DFT results

Q: What does HSE06 give for orthorhombic Mo3N4Ti5 in #25?
A: The density of states within about 0.4 eV of the Fermi energy is 0.442 states/eV per atom.

Q: What does r2SCAN give for trigonal Se7TaTeW3 in #156?
A: The density of states within about 0.4 eV of the Fermi energy is 0.246 states/eV per atom.

Task: estimate the PBEsol result for substitutional Bi on the Sn site (Bi_Sn) in tetragonal Ba2Ir2SiSn in #99 (1 in 4).
Answer: density of states within about 0.4 eV of the Fermi energy 0.612 states/eV per atom

Task: estimate the PBEsol result for substitutional Nb on the Ge site (Nb_Ge) in A15 GeV3 (1 in 8).
Answer: density of states within about 0.4 eV of the Fermi energy 1.139 states/eV per atom

Q: What does BLYP give for orthorhombic Ge2Sn in #25?
A: The density of states within about 0.4 eV of the Fermi energy is 0.088 states/eV per atom.

Q: What does SG4 give for monoclinic B20Na3 in #10?
A: The density of states within about 0.4 eV of the Fermi energy is 0.093 states/eV per atom.

Task: estimate the r2SCAN result for a neutral vacant As site (Va_As) (next to 2 Mo, 1 P and 1 W) in monoclinic As3Mo2P5W2 in #8 (36-atom cell).
Answer: density of states within about 0.4 eV of the Fermi energy 0.330 states/eV per atom

Q: What does PBEsol give for a neutral vacant Zr site (Va_Zr) in cubic Mn4VZr in #216 (24-atom cell)?
A: The density of states within about 0.4 eV of the Fermi energy is 1.372 states/eV per atom, the total magnetic moment per cell is 0.000 μ_B and the largest local magnetic moment (spin contribution) is 0.000 μ_B.

Task: estimate the r2SCAN result for tetragonal AlCuPt2 in #139.
Answer: density of states within about 0.4 eV of the Fermi energy 0.240 states/eV per atom

Q: What does r2SCAN+D3(BJ)-ATM give for mitrofanovite Pt3Te4 in #166?
A: The density of states within about 0.4 eV of the Fermi energy is 0.313 states/eV per atom.

Task: estimate the BEEF-vdW result for a neutral vacant Pt site (Va_Pt) in tetragonal PtTa4 in #87 (25-atom cell).
Answer: density of states within about 0.4 eV of the Fermi energy 0.838 states/eV per atom

Q: What does LDA give for hexagonal S8TaV2W in #187?
A: The density of states within about 0.4 eV of the Fermi energy is 0.514 states/eV per atom, the spin polarisation near the Fermi level is -5.37 % and the largest local magnetic moment (spin contribution) is 0.533 μ_B.

Q: What does r2SCAN give for triclinic Ga5Rh3 in #2?
A: The density of states within about 0.4 eV of the Fermi energy is 0.265 states/eV per atom.

Task: estimate the PBEsol result for substitutional Al on the Mg site (Al_Mg) in hexagonal Ca5Mg in #187 (1 in 4).
Answer: density of states within about 0.4 eV of the Fermi energy 1.195 states/eV per atom

Task: estimate the BEEF-vdW result for tetragonal AsFe2Ni9 in #123.
Answer: density of states within about 0.4 eV of the Fermi energy 0.879 states/eV per atom, spin polarisation near the Fermi level -49.75 % and largest local magnetic moment (spin contribution) 2.889 μ_B

Q: What does HSEsol give for substitutional As on the Te site (As_Te) (site 2 of 3) in monoclinic HfSeTe3Zr in #8 (1 in 18)?
A: The density of states within about 0.4 eV of the Fermi energy is 0.135 states/eV per atom.

Q: What does r2SCAN+rVV10+SOC give for substitutional Ni on the Ir site (Ni_Ir) in rhombohedral GeIrSr2 in #160 (25% Ni)?
A: The density of states within about 0.4 eV of the Fermi energy is 0.779 states/eV per atom.

Q: What does r2SCAN give for tetragonal SeSiY2 in #123?
A: The density of states within about 0.4 eV of the Fermi energy is 0.217 states/eV per atom.

Q: What does LDA give for a neutral S vacancy (site 6 of 7) in NbW3S7Se in Cm (24-atom cell)?
A: The density of states within about 0.4 eV of the Fermi energy is 0.191 states/eV per atom.

Q: What does HSE06 give for monoclinic Bi2LaSn in #12?
A: The density of states within about 0.4 eV of the Fermi energy is 0.518 states/eV per atom.

Task: estimate the PBEsol result for neutral antisite Mg on the Ir sublattice (Mg_Ir) in cubic Ir4MgY in #216 (24-atom cell).
Answer: density of states within about 0.4 eV of the Fermi energy 0.695 states/eV per atom

Task: estimate the optB88-vdW result for substitutional Sr on the Ti site (Sr_Ti) in anti-rutile dititanium nitride (1 in 16).
Answer: density of states within about 0.4 eV of the Fermi energy 0.635 states/eV per atom

Task: estimate the LDA result for substitutional Al on the Si site (Al_Si) (12-fold site) in trigonal Si7Ti10 in #162 (1 in 14).
Answer: density of states within about 0.4 eV of the Fermi energy 0.780 states/eV per atom

Task: estimate the SG4 result for monoclinic GaGeMg2 in #11.
Answer: density of states within about 0.4 eV of the Fermi energy 0.268 states/eV per atom

In experiments on FeNi3 (phase not stated), the ordered moment is 2.91 μB (for Fe).
Task: estimate the AM05 result for tetragonal FeNi3 in #129.
Answer: density of states within about 0.4 eV of the Fermi energy 1.333 states/eV per atom, spin polarisation near the Fermi level -46.11 % and largest local magnetic moment (spin contribution) 2.383 μ_B

Q: What does PBEsol give for neutral antisite Sn on the Si sublattice (Sn_Si) (next to 1 Ge and 3 Si) in rhombohedral GeSi3Sn6 in #160 (30-atom cell) (remark: doubtful: it relaxed to a cell whose proportions differ from the given one's by over 8%)?
A: The density of states within about 0.4 eV of the Fermi energy is 0.150 states/eV per atom.

Task: estimate the PBEsol result for NiAs-type molybdenum mononitride.
Answer: density of states within about 0.4 eV of the Fermi energy 0.475 states/eV per atom

Task: estimate the EV93 result for monoclinic Al2Ge4LaSr2 in #12.
Answer: density of states within about 0.4 eV of the Fermi energy 0.401 states/eV per atom

Task: estimate the HSE06 result for Y3Pt2Ni in P21/m.
Answer: density of states within about 0.4 eV of the Fermi energy 0.515 states/eV per atom

Task: estimate the PBEsol result for a neutral vacant Pd site (Va_Pd) in monoclinic AuCaPd in #12 (36-atom cell).
Answer: density of states within about 0.4 eV of the Fermi energy 0.369 states/eV per atom

Task: estimate the PBEsol result for neutral antisite C on the N sublattice (C_N) (site 3 of 5) in triclinic CHf4N5Ti2 in #1 (24-atom cell).
Answer: density of states within about 0.4 eV of the Fermi energy 0.298 states/eV per atom

Q: What does BEEF-vdW give for tetragonal Ca2Ir4NiP3 in #115?
A: The density of states within about 0.4 eV of the Fermi energy is 0.550 states/eV per atom.